Compound, Space group, Case, Method, Remark, Result
ScZr2Ni2(100), P4/mbm, 7.3-Å-thick slab, PBEsol, -, work function 3.84 eV
IrPTe(010), Pmn21, 4.9-Å-thick slab, r²SCAN, -, average nearest-neighbor distance ⟨d_NN⟩ 2.403 Å; slab thickness d between the centres of the outermost atoms 4.447 Å; min. internuclear distance 2.338 Å
ZrMo4, -, "(100)-oriented slab, approx. thickness: 7 Å, orientation: {210} (parent cubic basis), substitution: Nb for outermost Mo", optPBE-vdW, -, work function 4.32 eV
Cs2RbGaF6, Fm-3m, "(110) surface, 6.5 Å film", rev-vdW-DF2, -, E_vac − E_CBM 2.03 eV
Sr4PbO5, I4, -, HSE06, -, unit cell dimension a 8.141 Å; cell parameter along the c axis 5.219 Å
TaCoNi(100), I4mm, 7.8-Å-thick slab, r²SCAN, -, magnetization M 0.19 μB per atom
In6AlGa3P10, Pm, -, PBEsol, -, ΔH_f -0.26 eV/atom
In4PSb3(11-20), R3m, 4.5-Å-thick slab, r²SCAN, -, surface formation energy 0.37 J/m2
Ni4Au3In2, C2/m, -, SOGGA, -, DOS within ~0.4 eV of E_F 0.667 states/eV per atom
Au2Cu, Pnma, "(100) surface, 8.3 Å film", HSE06, doubtful: it includes the strain energy of another functional's geometry, surface formation energy 1.09 J/m2
K2PbSeTe, P21/m, -, r2SCAN+rVV10, -, computed widest DOS gap near the Fermi level E_F 1.368 eV; computed electronic gap between occupied and empty levels 1.368 eV
FePt2Ni, P4/mmm, "cadmium atom occupying a nickel lattice site (CdNi), site fraction 1/8", r²SCAN, -, DOS within ~0.4 eV of E_F 0.638 states/eV per atom; spin polarization ratio near the Fermi energy -59.92 %; highest spin moment of any atom 3.509 μ_B
YAg8Al4, C2/m, "copper atom occupying a silver lattice site (CuAg) (12-fold site), site fraction 1/16", PBEsol, -, substitutional energy 0.02 eV
Mg3Ag2Ga9, Immm, -, rev-vdW-DF2, -, DOS within ~0.4 eV of E_F 0.297 states/eV per atom
Mg3Y3IrPt2, P31m, "neutral Ir interstitial, 27-atom cell", LDA, -, DOS within ~0.4 eV of E_F 0.595 states/eV per atom
V3TeSe, Cmcm, -, r2SCAN+D3(BJ), -, cell volume per atom 17.9 Å3/atom
nickel(II) molybdate (NiMoO4), Cmcm, "(110) facet, 14.1-Å-thick slab", r2SCAN+rVV10, doubtful, E_vac − E_CBM 4.25 eV
MoPd5, Cmmm, -, PET-MAD-S 1.6 (machine-learned potential), -, lowest Γ-point phonon frequency excluding acoustic modes (imaginary reported as negative) 114.1 cm^-1
hafnium zirconate (HfZrO4), I41/amd, "(110) facet, 7.1-Å-thick slab", N12, -, ionisation energy 5.12 eV
ZnMoF6, C2/m, "2D sheet, 2-layer", rVV10, -, ionisation energy 6.37 eV
Ni6SnTeSe(100), I4mm, 7.4-Å-thick slab, r²SCAN, -, average nearest-neighbor distance ⟨d_NN⟩ 2.405 Å; slab thickness d between the centres of the outermost atoms 6.672 Å; min. internuclear distance 2.254 Å
Mo2STe3, Pmm2, "neutral sulfur-on-molybdenum antisite (SMo) (site 1 of 4), 24-site supercell", PBEsol+DMFT, -, largest paramagnetic-state d-shell local moment at long times 0.529 μ_B; largest instantaneous d-shell magnetic moment 1.862 μ_B
CoCuInBi(010), Pmc21, 5.5-Å-thick slab, BEEF-vdW, -, computed E_g 0.00 eV
ZrTiAs, I4/mmm, -, HSE06, -, DOS within ~0.4 eV of E_F 0.431 states/eV per atom
layered hexagonal MgMoN2, -, "tellurium atom occupying a molybdenum lattice site (TeMo), site fraction 1/8", BEEF-vdW, -, computed electronic gap between occupied and empty levels 0.000 eV
In2GaN3, Cc, "neutral interstitial lithium (Li(i)), supercell size: 36 atoms, reference: pure elements", PBEsol, -, defect formation energy 0.57 eV
Au3Sb2(11-20), R-3m, 4.0-Å-thick slab, HSE06, doubtful: it includes the strain energy of another functional's geometry, surface formation energy 0.58 J/m2
Ti4Si3Ge, P2/m, "neutral germanium-site vacancy (VGe), supercell size: 32 atoms, reference: pure elements", r2SCAN+D3(BJ)-ATM, -, defect formation energy 2.11 eV
stannite Cu2ZnSiTe4, I-42m, "lead atom occupying a silicon lattice site (PbSi), site fraction 1/5", PBEsol, -, substitutional energy 0.25 eV
Hf2TiN2O3, Amm2, -, PBEsol, -, ΔH_f -2.62 eV/atom
SnGeSe2, -, sheet, SG4, -, ionisation energy 4.03 eV
LiAlSe2, I-42d, "(110) surface, 10.3 Å film", PBEsol, -, ionisation energy 6.13 eV